Simulation summary

InGaZnO4 in the amorphous phase, O atom (bonded to 1 In, 1 Ga and 1 Zn; 3.37 Å from the defect) at interstitial H (charge -1; as H on metal; nearest metals Zn at 1.6 Å, Ga at 1.9 Å, Zn at 2.7 Å, Zn at 3.0 Å and Zn at 3.6 Å)
functional: r²SCAN
remark: not checked against measurements; a learned potential made the glass; usually not the lowest form at this charge; without the cell's charged background, about 0.2 eV higher per unit of positive charge; with the core hole its sign may differ
O 1s binding energy shift in the initial-state approximation, relative to the O mean in the pristine film: -0.32 eV
change in the atom's initial-state O 1s binding energy on introducing the defect: 0.05 eV

adsorbed cyclo-C(CH3)CH2CH2CHCH on the Si-terminated (210) surface of HfSi (indexed with b < c < a)
functional: rev-vdW-DF2
remark: this method missed its lab check
E_f (vs. CH4(g), H2(g)): 4.99 eV

amorphous Al2O3 with 7.2 OH per nm², reaction O-H* + MoO2Cl2 → O-MoO2Cl* + HCl at a full inhibitor layer of butylamine (bound by BuNH2 + OH* → C4H10N* + H2O; 3.6 per nm²), 1.11 nm² cell, gas at 10 Pa
functional: transition-state theory on HSE06-D3(BJ)//r2SCAN+rVV10
remark: not checked against measurements; an unconfirmed saddle; one patch of a glass that a learned potential made; the separated products may be too high; the slab has a lower form; with estimated vibrations
lg(r_net / s⁻¹) per site, competing pathways excluded, T = 250 °C: 3.9
lg(r_net / s⁻¹) per site, competing pathways excluded, T = 400 °C: 3.1
lg(r_net / s⁻¹) per site, competing pathways excluded, T = 550 °C: 2.5

H2O adsorbed on β-Si3N4(0001) with 6.0 Cl and 6.0 NH per nm², coverage 0.67 per nm², reacted: split into OH (on Si) and HCl (with Cl from the surface, unbound), 1 O-H bond opened
functional: ωB97M-V//r2SCAN+rVV10
remark: not checked against measurements; other products may be lower
energy of reactive adsorption from the gas phase, negative for exothermic adsorption: -0.47 eV

Si (silicon) in Fd-3m, ordered alloy formed by replacing 1 out of every 16 Si atoms with Bi, neutral Si15Bi supercell, space group F-43m
functional: RPBE
average lattice constant a (per host unit cell): 5.583 Å

the gas-phase dissociation TaCl4(acac) → TaCl4 + acac, acac: acetylacetonato
functional: ωB97M-V//ωB97X-D3(BJ)
remark: not checked against measurements
bond dissociation energy at 0 K: 4.25 eV

aqueous conversion of [Sc(OH)2(H2O)4]⁺ (octahedral, singlet) to [Sc(OH)2(H2O)5]⁺ (pentagonal bipyramidal, singlet), liquid water as the balancing species
functional: ωB97M-V/SMD//B3LYP-D4 with 12 explicit outer waters and a learned potential's vibrations
remark: not checked against measurements; unsure by about 10 kJ/mol
standard ΔG at 25 °C: 18.0 kJ/mol

α-cristobalite SiO2(101) with 4.9 Q3 silanols (single Si-OH) per nm², reaction O-SiH(NMe2)2* + H → O-SiH(NMe2)* + HNMe2 (ligand's removal by a hydrogen atom; following O-H* + SiH(NMe2)3 → O-SiH(NMe2)2* + HNMe2; the grafted Si is bonded to one O of the surface), surface cell area 1.63 nm²
functional: HSE06-D3(BJ)//r2SCAN+rVV10 with a ωB97M-V cluster correction
remark: not checked against measurements
energy of adsorption before reaction, with negative values for bound states: 0.05 eV
net reaction energy including product desorption, from separated reactants to separated products: 0.41 eV